## Ti3GaC (No. 12), tantalum incorporated on the titanium sublattice (next to 1 C), 1/18 substitution
GGA-PBEsol results
density of states N(E) averaged over approximately EF ± 0.4 eV: 0.745 states/eV per atom

## TiNi2Al5 (No. 139), neutral helium in an interstitial position, 32-atom supercell
GGA-PBEsol results
density of states N(E) averaged over approximately EF ± 0.4 eV: 0.355 states/eV per atom

## V3Mo8 (C2/m), (100) surface, 14.1 Å film
r2SCAN+SOC results
density of states N(E) averaged over approximately EF ± 0.2 eV: 0.721 states/eV per atom

## HfPtGe (No. 62), (001) surface, 7.6-Å-thick slab
r2SCAN+rVV10 results
surface energy γ: 2.4 J/m2

## PbTiO3 (No. 15), phosphorus incorporated on the oxygen sublattice (site 2 of 3), 1/24 substitution
GGA-PBEsol results
total magnetic moment per cell: 1 μB
largest local spin magnetic moment μ_spin: 0.396 μB

## thortveitite-type Sc2Ge2O7, silver incorporated on the germanium sublattice, 1/6 substitution
r²SCAN results
total magnetic moment per cell: 1 μB
largest local spin magnetic moment μ_spin: 0.592 μB

## Rh2Co4Pt (No. 160), (11-20) surface, 6.5-Å-thick slab
vdW-DF2 results
workfunction: 5.0 eV

## Zr3Ti2Ag (No. 123), (110) surface, 6.5-Å-thick slab
r²SCAN results
workfunction: 3.8 eV

## ordered PbS0.2Te0.8 (No. 12), neutral copper in an interstitial position, 30-atom supercell
GGA-PBEsol results
calculated widest band gap in the vicinity of the Fermi level: 0.450 eV
calculated highest occupied to lowest unoccupied eigenvalue gap: 0.000 eV

## BaPd2Al5 (Immm), neutral Ba vacancy, 32-atom cell, from the pure elements
r2SCAN+SOC results
remark: doubtful: it includes the strain energy of another functional's geometry
defect formation energy: 3.7 eV

## Zn3BiI3 (No. 6)
GGA-PBEsol results
remark: doubtful: the gap is so narrow that the bands may be inverted
harmonic mean of the directional hole effective masses: 0.080 m_e

## YMnSiN, (100) film, about 7 Å thick (on the ordered crystal's own axes), with Co for the outermost Mn
GGA-PBEsol results
workfunction: 3.7 eV

## NbS2F2 (No. 2), neutral interstitial sulfur, 30-atom simulation cell, with respect to the elemental phases
r2SCAN+D3(BJ) results
defect formation energy: 1.8 eV

## ZrTa2C3 (No. 15), (010) surface, 4.8-Å-thick slab
r2SCAN+rVV10+SOC results
remark: doubtful: it includes the strain energy of another functional's geometry
surface energy γ: 3.6 J/m2

## Ti3Ni2Si3 (Cmcm), neutral Ni vacancy, 48-atom cell, from the pure elements
HSE results
remark: doubtful: it includes the strain energy of another functional's geometry
defect formation energy: 1.9 eV

## ordered Ga3.5Al0.5N3P (No. 156), sulfur incorporated on the phosphorus sublattice (next to 1 Al and 3 Ga), 1/8 substitution
r2SCAN+SOC results
remark: doubtful: it includes the strain energy of another functional's geometry
ΔE_sub: -0.4 eV

## ordered Ta0.25Nb0.75As0.5P0.5 (No. 5), neutral vacant arsenic site (site 1 of 2), 32-atom supercell
HSE results
density of states N(E) averaged over approximately EF ± 0.4 eV: 0.263 states/eV per atom

## Cs2Ni3S4 (No. 69), (110) surface, 7.6-Å-thick slab
r²SCAN results
largest local spin magnetic moment μ_spin: 0.681 μB

## NbPd (No. 12), (100) surface, 13.6-Å-thick slab
MS1 results
density of states N(E) averaged over approximately EF ± 0.2 eV: 0.884 states/eV per atom

## Au12Ge (Im-3), Ga substituting for Au, 1 in 24
r²SCAN results
remark: doubtful
ΔE_sub: -0.6 eV

## Ti2Ge (No. 129)
MACE-MPA-0 (machine-learned potential) results
E_form: -0.6 eV/atom

## SrRh2Zn (No. 166)
PET-MAD-S 1.6 (machine-learned potential) results
remark: without LO-TO splitting
maximum zone-center phonon frequency (no LO-TO splitting): 247 cm-1

## ordered Sn0.75Ge0.25Se (No. 6), copper incorporated on the germanium sublattice, 1/4 substitution
rVV10 results
cell length a: 4.587 Å
lattice constant b: 4.151 Å
unit cell dimension c: 11.66 Å
average distance from the impurity site to the 3 nearest atoms: 2.396 Å
ΔV_atom/V_atom: -0.343 %

## alpha-quartz SiO2 (P3221), Be substituting for Si, 1 in 9
HSE results
calculated widest band gap in the vicinity of the Fermi level: 4.768 eV
calculated highest occupied to lowest unoccupied eigenvalue gap: 2.246 eV
total magnetic moment per cell: 2 μB
largest local spin magnetic moment μ_spin: 0.428 μB
experimental value: undoped SiO2 (quartz, P3121): band gap 9.0 eV (approximate)

## TiSnSe4 (No. 12), 2D form, 1-layer
TM results
remark: doubtful: it includes the strain energy of another functional's geometry
E_form: -0.7 eV/atom

## CuAsTe3 (Cmc21), (010) surface, 9.3 Å film
HSE results
calculated bandgap energy: 0.0 eV

## GaAl2As3 (No. 186), (10-10) surface, 10.4-Å-thick slab
HSEsol results
calculated bandgap energy: 1.9 eV

## PrTeCl (No. 129)
r²SCAN results
volume per atom: 28 Å³ per atom

## NiAuIn4 (No. 123), (101) surface, 3.7-Å-thick slab
GGA-PBEsol results
density of states N(E) averaged over approximately EF ± 0.2 eV: 0.700 states/eV per atom

## ordered Cd0.4Zn0.6S0.4Se0.6 (No. 44)
PET-OMAD-S+D3(BJ) (machine-learned potential) results
E_form: -0.6 eV/atom

## orthorhombic YFeO3 (No. 62), (100) surface, 5.5-Å-thick slab
vdW-DF results
remark: doubtful: it includes the strain energy of another functional's geometry
surface energy γ: 1.1 J/m2

## RuRh3 (No. 221), neutral vacant ruthenium site, 32-atom supercell
DFT-LDA results
density of states N(E) averaged over approximately EF ± 0.4 eV: 1.155 states/eV per atom